Computed values

At the r2SCAN meta-GGA level, MnCoSi2 in P21 shows a D_calc of 6.35 g/cm3, a signed distance to the hull of all other phases (positive above) of 51 meV per atom, an E_coh of 4.69 eV per atom and a N(E_F) of 0.30 per eV per atom.

According to HSE06, of the electrons alone, at long wavelengths, La2CrO6 in C2/c has a refractive index anisotropy (Δn) of 0.045 and an optical index n of 2.028.

According to HSE06 hybrid DFT, CsYZnTe3 in Cmcm has a calculated lowest direct bandgap of 2.14 eV and a calculated band gap with SOC of 1.87 eV.

According to HSE06 with spin-orbit coupling where it matters, at 300 K, LaNb3O9 in C2/m (carriers: electrons) has a HSE06 electron DOS mass of 0.76 m0.

According to r2SCAN meta-GGA, ThCr2Si2-type PrCo₂P₂(001) surface has a H adsorption energy (r2SCAN) of -0.66 eV.

According to r2SCAN, against HSE06's band edges, Pd_B in beta-silicon triboride has a donor energy level below the bottom of the conduction band of 0.93 eV, an acceptor energy level E_A measured from the top of the valence band of 1.60 eV and a depth ΔE of the deepest defect level from the closer of E_c and E_v of 0.93 eV.

According to r2SCAN+rVV10, LiGa3As2Te2 in P-4m2 has an elastic shear modulus of 23 GPa and a Young's modulus of elasticity of 59 GPa.

At the r2SCAN meta-GGA level, Ni6O7 in R-3 shows a D_calc of 6.34 g/cm3, a signed distance to the hull of all other phases (positive above) of 67 meV per atom, an E_coh of 4.76 eV per atom and a N(E_F) of 0.07 per eV per atom.

At the DD-RSH-CAM with spin-orbit coupling level, SnGeSe₂ in Pmc2₁ shows a calculated electronic band gap of 1.04 eV.

At the HSE06 hybrid DFT level, NaSrP in P-62m shows a calculated electronic band gap of 2.00 eV.

At the r2SCAN meta-GGA level, YNbGe in P4/nmm shows a B_0 of 107 GPa.

At the r2SCAN meta-GGA level, ErPd₂Si₂ in I4/mmm shows a B_0 of 146 GPa.

According to r2SCAN+rVV10, silver hexafluorosilicate(110) surface in C2/m has a semilocal EA of 4.43 eV and an E_vac − E_VBM (semilocal DFT) of 7.33 eV.

According to r2SCAN+rVV10, against HSE06's band edges, Va_S in Tl₂HfS₃ in P2₁/m has a donor energy level below the bottom of the conduction band of 0.37 eV and a depth ΔE of the deepest defect level from the closer of E_c and E_v of 0.54 eV.

According to r2SCAN meta-GGA, indium niobate in P2/c has a surface oxygen vacancy formation energy of 3.67 eV.

According to r2SCAN+rVV10, Ba3GeO in Pnma has a V/N of 30.5 Å³ per atom.

At the HSE06, as a correction to r2SCAN level, zinc metasilicate(100) surface in Cmme shows an electron affinity (EA) from the HSE06 hybrid functional of 2.36 eV and a HSE06 ionization potential of the most stable surface of 7.74 eV.

At the r2SCAN meta-GGA level, fcc lanthanum in Fm3̄m shows a D_calc of 6.25 g/cm3, an E_coh of 3.92 eV per atom and a N(E_F) of 1.967 per eV per atom. In the lab, it shows a density of 6.17 g/cm³ (β (cubic)). In the lab, La (hexagonal, P63/mmc) shows a cohesive energy of 4.47 eV per atom.

At the r2SCAN meta-GGA level, Mn₁₀Ge₃Si₃ in P6̄2m shows a V/N of 13.3 Å³ per atom.

According to r2SCAN meta-GGA, Gd7ScMo12O48 in Cm has a V/N of 17.0 Å³ per atom.

At the HSE06 hybrid DFT level, paraelectric strontium bismuth tantalate in I4/mmm shows a calculated lowest direct bandgap of 4.18 eV. Measurements on SrBi2Ta2O9 (Cmc21) find a band gap of 3.94 eV (photoconductivity).

At the r2SCAN+rVV10 level, Er₃CuSnS₇(101̄0) surface in P6₃ (remark: 4f levels left out) shows a semilocal EA of 3.99 eV and an E_vac − E_VBM (semilocal DFT) of 5.79 eV.

According to rev-vdW-DF2, SnBrF in P4/nmm has a net spin moment of 0.00 μ_B/atom.

At the r2SCAN meta-GGA level, Mo₂RuB₂(100) surface in Pnnm shows a surface energy σ of 3.24 J/m^2.

According to r2SCAN+U+rVV10, Cu8V7WO32 in P1 has a B_0 of 94 GPa.

According to r2SCAN meta-GGA, La₃SiN(001) surface in Pnma (remark: perhaps lowered by a distortion) has a surface energy σ of 0.74 J/m^2.

According to r2SCAN meta-GGA, Ca₂Au₃Ga₅ in Ibam has a ΔE_f of -0.58 eV per atom.

According to r2SCAN+rVV10, Rb2S5 in P212121 has a calculated electronic band gap of 1.96 eV.

According to r2SCAN meta-GGA, a neutral N vacancy in Sc2HfN3 in P-3m1 (N-rich) has a defect formation energy of 4.41 eV.

At the r2SCAN meta-GGA level, B2 GdRh shows a lowest energy change on exchanging the positions of two dissimilar atoms of 3.17 eV.

According to r2SCAN meta-GGA, Pr₂Mn₃Cu₉As₇ in P6̄ (remark: 4f moments left out; the magnetic order is undecided) has a largest atomic magnetic moment of 4.12 μB, a μ_0M of 0.17 T, an absolute spin polarisation at the Fermi level of 6 % and a FM stabilisation energy against the most favourable competing order of -106 meV per magnetic atom.

According to r2SCAN meta-GGA, LiSr₃Pd in Pnma has a B_0 of 17 GPa.